Simulation summary

According to LDA, BeMg3S2Se2 (R3m) has a formation energy per atom of -1.18 eV atom⁻¹.
According to GGA-PBEsol, AgAlSiSe4 (I-4) has an elastic stiffness constant C13 of 32.53 GPa, an elastic stiffness constant C33 of 56.06 GPa, an elastic stiffness constant C44 of 29.64 GPa, a VRH Poisson's ratio of 0.270, a longitudinal wave velocity of the polycrystalline aggregate of 3.715 km/s and a polycrystalline transverse sound velocity of 2.085 km/s.
According to r²SCAN, Cl2HgI2Pb2 (Cm) has a cell volume per atom of 39.5 A^3/atom.
According to HSE06+BSE, RbAgH2I4 (I222) has a refractive index at 589 nm including excitonic effects of 2.258.